DFT results

We ran DFT (r2SCAN) on cleavage through a sheet of Ag on Cu sites in the (111) plane of Cu (space group Fm-3m) (18.09 Ag per nm² or 1 per primitive cell of the plane, neutral cell, cut between atomic planes 2.06 Å apart) (remark: this method missed its lab check) and found that its change in the relaxed work of separation per Ag atom (its segregation energy from the crystal to the new surface, negative if it embrittles) is -0.36 eV and its relative change in the relaxed work of separation (from the pure crystal's) is -32.8 %.